First-principles data

crystal  case  functional  remark  enthalpy relative to the separated reactants at 298 K [kJ/mol]
intermediate formed when TaH(CH3)3Cl undergoes gas-phase ligand exchange with BH3 to yield TaH2(CH3)3 and BH2Cl  singlet state, old and new bonds both present  ωB97M-V//ωB97X-D3(BJ)  not checked against measurements  -88.3
the product complex of the gas-phase abstraction Ni(acac)2 + NH2 → Ni(CH3C(O)CHC(CH2)O)(acac) + NH3  quartet; acac: acetylacetonate  ωB97M-V//ωB97X-D3(BJ) (ωB97X-V for some structures)  not checked against measurements; a ground state's spin is unsure  -126.8
complex of WHF5 with GeH3F formed when WF6 and GeH4 exchange ligands in the gas phase  spin singlet  PW6B95-D3(BJ)//ωB97X-D3(BJ)  not checked against measurements  72.4
reactant complex of the gas-phase abstraction Ni(tmeda)Cl2 + NH2 → Ni(CH3N(CH3)CH2CHN(CH3)CH3)Cl2 + NH3  doublet; tmeda: tetramethylethylenediamine  PW6B95-D3(BJ)//ωB97X-D3(BJ)  not checked against measurements; spin-contaminated  -51.7
product complex of the gas-phase ligand exchange PtH(MeCp)(CH3)2 + AlH3 → PtH2(MeCp)(CH3) + AlH2(CH3)  spin singlet  PW6B95-D3(BJ)//ωB97X-D3(BJ)  not checked against measurements; a run didn't converge  -122.8
reactant complex of the gas-phase abstraction Sc(acac)3 + OH → Sc(CH3C(O)CHC(CH2)O)(acac)2 + H2O  doublet; acac: acetylacetonate  r2SCAN-D4//ωB97X-D3(BJ)  not checked against measurements  -55.7
the product complex of the gas-phase ligand exchange ReCl5 + BH3 → ReHCl4 + BH2Cl  triplet  PW6B95-D3(BJ)//ωB97X-D3(BJ)  not checked against measurements; strong spin-orbit coupling is left out  -110.6
reactant complex of the gas-phase silylation Cu(iPr-amd) + SiHCl3 → Cu(SiCl3) + HiPr-amd  singlet; HiPr-amd: N,N'-diisopropylacetamidine, iPr-amd: N,N'-diisopropylacetamidinate  ωB97M-V//ωB97X-D3(BJ)  not checked against measurements  -82.1
intermediate in the homogeneous gas-phase conversion of IrClF5 and HCl into IrCl2F4 and HF via protolysis  quartet, reactive bonds: old Ir-F and new H-F only  r2SCAN-D4//ωB97X-D3(BJ)  not checked against measurements; strong spin-orbit coupling is left out  61.3
intermediate complex on the reactant side of the transition state for the gas-phase insertion SiHCl3 + GeH2 → GeH2ClSiHCl2  spin singlet  r2SCAN-D4//ωB97X-D3(BJ)  not checked against measurements  -33.9
the reactant complex of the gas-phase oxidative addition RhH(CO)3 + H2S → RhH2(SH)(CO)3  singlet  PW6B95-D3(BJ)//ωB97X-D3(BJ)  not checked against measurements  -18.8
the reactant complex of the gas-phase abstraction Zn(C2H5)2 + Cl → Zn(CH3CH)(C2H5) + HCl  doublet  r2SCAN-D4//ωB97X-D3(BJ)  not checked against measurements  -232.3